Formula & Space group & Method & Result \\
\hline
Mg4 Pt1 Y1 & #51 & DFT (r2SCAN) & optical dielectric constant (real part, 633 nm) -12; Im(ε) at 633 nm 17 \\
S4 Sr3 Y1 & #65 & r2SCAN+rVV10 & Y–S nearest-neighbor distance 2.82 Å; Sr–S nearest-neighbor distance 2.93 Å \\
B8 Cr1 Ta3 & #191 & DFT (r2SCAN) & Ta 5d projected DOS at the Fermi level (states/eV per Ta atom) 0.49; Cr 3d projected DOS at the Fermi level (states/eV per Cr atom) 0.45; B 2p projected DOS at the Fermi level (states/eV per B atom) 0.085 \\
Ba2 Fe1 O6 Zr1 & #225 & hybrid DFT (HSE06) & max. abs. magnetic moment per Fe atom (within atomic spheres) 3.65 Bohr magnetons \\